Ti₂Mo₈AlNi (P1̄, No. 2)
functional: PBEsol
remark: without LO-TO splitting
highest-frequency Γ mode without LO–TO splitting: 347 cm⁻¹

Sc₃As₂S (P3̄m1, No. 164)
functional: HSE12s
density of states within about 0.2 eV of the Fermi energy: 0.243 states/eV per atom

Fe3Co2 (I4/mmm)
functional: PBEsol
lattice parameter along the a axis: 2.790 Å
c-axis length: 14.06 Å
volumetric mass density: 8.658 g cm⁻³
nearest-neighbor distance averaged over all atoms: 2.411 Å

MnPtNiIn (F-43m), at 4 GPa
functional: PBEsol
total magnetic moment per atom: 1.04 Bohr magnetons per atom